Within r²SCAN, MgSbO<sub>3</sub> (space group R-3, No. 148) (remark: doubtful: two programs disagree under PBEsol) is found to have a static permittivity of 35.6.